When In2Ag2Au2BiSb (Amm2) is calculated with r2SCAN, the Ag–neighbour distance averaged over the 9 closest atoms is 2.974 Å.

When Ca2Ag3Au5P4 (Pm) is calculated with r2SCAN, the Ag–neighbour distance averaged over the 9 closest atoms is 2.871 Å and the Au–neighbour distance averaged over the 9 closest atoms is 2.890 Å.